{"compound": "triclinic MoRb₂As₂O₉", "space_group": "P1̄, no. 2", "method": "DFT (r2SCAN)", "molybdenum electric field gradient (Vzz) [×10²¹ V/m²]": 8.06, "Mo-site field-gradient asymmetry parameter": 0.98, "Mo quadrupolar coupling constant CQ (absolute value) [MHz]": 4.29, "highest nuclear quadrupole resonance frequency of molybdenum [MHz]": 1.14}
{"compound": "monoclinic NpPbTl₂I₈", "space_group": "P2/m, no. 10", "method": "r2SCAN+U", "thallium electric field gradient (Vzz) [×10²¹ V/m²]": 12.2, "Tl-site field-gradient asymmetry parameter": 0.20, "lead electric field gradient (Vzz) [×10²¹ V/m²]": -18.3, "Pb-site field-gradient asymmetry parameter": 0.24}
{"compound": "rhombohedral C₁₂H₂₄B₂F₈Na₅NdO₂₁", "space_group": "R32, no. 155", "method": "r2SCAN+rVV10", "boron electric field gradient (Vzz) [×10²¹ V/m²]": -0.186, "B-site field-gradient asymmetry parameter": 0.00, "B quadrupolar coupling constant CQ (absolute value) [MHz]": 0.182, "highest nuclear quadrupole resonance frequency of boron [MHz]": 0.091}
{"compound": "tetragonal Zn₄Pd₅Mn", "space_group": "P4/mmm, no. 123", "method": "DFT (r2SCAN)", "manganese electric field gradient (Vzz) [×10²¹ V/m²]": -2.10, "Mn-site field-gradient asymmetry parameter": 0.00, "Mn quadrupolar coupling constant CQ (absolute value) [MHz]": 16.7, "highest nuclear quadrupole resonance frequency of manganese [MHz]": 5.02}
{"compound": "orthorhombic Cu₆TiSc₅", "space_group": "Immm, no. 71", "method": "DFT (r2SCAN)", "titanium electric field gradient (Vzz) [×10²¹ V/m²]": 0.86, "Ti-site field-gradient asymmetry parameter": 0.31, "Ti quadrupolar coupling constant CQ (absolute value) [MHz]": 5.14, "highest nuclear quadrupole resonance frequency of titanium [MHz]": 1.09}
{"compound": "orthorhombic Cr₂YC₂", "space_group": "Fddd, no. 70", "method": "DFT (r2SCAN)", "carbon electric field gradient (Vzz) [×10²¹ V/m²]": -1.85, "C-site field-gradient asymmetry parameter": 0.59}
{"compound": "La3Sb2S", "space_group": "Immm", "method": "r2SCAN+rVV10", "antimony electric field gradient (Vzz) [×10²¹ V/m²]": -0.77, "Sb-site field-gradient asymmetry parameter": 0.88, "Sb quadrupolar coupling constant CQ (absolute value) [MHz]": 10.1, "highest nuclear quadrupole resonance frequency of antimony [MHz]": 2.72, "sulfur electric field gradient (Vzz) [×10²¹ V/m²]": -1.12, "S-site field-gradient asymmetry parameter": 0.58}
{"compound": "cubic WTeO₆", "space_group": "Fm3̄m, no. 225", "method": "DFT (r2SCAN)", "tungsten electric field gradient (Vzz) [×10²¹ V/m²]": 0.00, "tellurium electric field gradient (Vzz) [×10²¹ V/m²]": 0.00, "oxygen electric field gradient (Vzz) [×10²¹ V/m²]": 12.6, "O-site field-gradient asymmetry parameter": 0.00, "O quadrupolar coupling constant CQ (absolute value) [MHz]": 7.78, "highest nuclear quadrupole resonance frequency of oxygen [MHz]": 2.33}
{"compound": "RhNb3Se6", "space_group": "P6322", "method": "DFT (r2SCAN)", "rhodium electric field gradient (Vzz) [×10²¹ V/m²]": -1.21, "Rh-site field-gradient asymmetry parameter": 0.00, "selenium electric field gradient (Vzz) [×10²¹ V/m²]": 13.8, "Se-site field-gradient asymmetry parameter": 0.24}
{"compound": "Y3Cu4Zn2", "space_group": "Amm2", "method": "DFT (r2SCAN)", "zinc electric field gradient (Vzz) [×10²¹ V/m²]": -0.68, "Zn-site field-gradient asymmetry parameter": 0.04, "Zn quadrupolar coupling constant CQ (absolute value) [MHz]": 2.00, "highest nuclear quadrupole resonance frequency of zinc [MHz]": 0.601}
{"compound": "monoclinic MnS₂ (manganese disulfide)", "space_group": "P2₁/m, no. 11", "method": "r2SCAN+rVV10", "manganese electric field gradient (Vzz) [×10²¹ V/m²]": -0.55, "Mn-site field-gradient asymmetry parameter": 0.89, "Mn quadrupolar coupling constant CQ (absolute value) [MHz]": 4.38, "highest nuclear quadrupole resonance frequency of manganese [MHz]": 1.18}
{"compound": "orthorhombic NaTl₃Nb₄O₁₇P₂", "space_group": "Ama2, no. 40", "method": "DFT (r2SCAN)", "sodium electric field gradient (Vzz) [×10²¹ V/m²]": 1.29, "Na-site field-gradient asymmetry parameter": 0.17, "Na quadrupolar coupling constant CQ (absolute value) [MHz]": 3.23, "highest nuclear quadrupole resonance frequency of sodium [MHz]": 1.62}
{"compound": "rhombohedral Zn₂PdMgSc₄", "space_group": "R3̄m, no. 166", "method": "DFT (r2SCAN)", "magnesium electric field gradient (Vzz) [×10²¹ V/m²]": -0.60, "Mg-site field-gradient asymmetry parameter": 0.00, "Mg quadrupolar coupling constant CQ (absolute value) [MHz]": 2.88, "highest nuclear quadrupole resonance frequency of magnesium [MHz]": 0.865, "palladium electric field gradient (Vzz) [×10²¹ V/m²]": 5.30, "Pd-site field-gradient asymmetry parameter": 0.00}
{"compound": "CoSc2O4", "space_group": "Fd-3m", "method": "r2SCAN+U", "cobalt electric field gradient (Vzz) [×10²¹ V/m²]": -0.011, "Co-site field-gradient asymmetry parameter": 0.57, "Co quadrupolar coupling constant CQ (absolute value) [MHz]": 0.107, "highest nuclear quadrupole resonance frequency of cobalt [MHz]": 0.022, "scandium electric field gradient (Vzz) [×10²¹ V/m²]": -0.96, "Sc-site field-gradient asymmetry parameter": 0.01}
{"compound": "orthorhombic Fe₂LaPbO₆", "space_group": "Imm2, no. 44", "method": "r2SCAN+U", "lead electric field gradient (Vzz) [×10²¹ V/m²]": -5.92, "Pb-site field-gradient asymmetry parameter": 0.24, "lanthanum electric field gradient (Vzz) [×10²¹ V/m²]": -6.03, "La-site field-gradient asymmetry parameter": 0.62, "La quadrupolar coupling constant CQ (absolute value) [MHz]": 30.0, "highest nuclear quadrupole resonance frequency of lanthanum [MHz]": 6.17}
{"compound": "triclinic C₁₅H₁₅F₂NO₃", "space_group": "P1̄, no. 2", "method": "r2SCAN+rVV10", "nitrogen electric field gradient (Vzz) [×10²¹ V/m²]": -7.45, "N-site field-gradient asymmetry parameter": 0.13, "N quadrupolar coupling constant CQ (absolute value) [MHz]": 3.68, "highest nuclear quadrupole resonance frequency of nitrogen [MHz]": 2.88}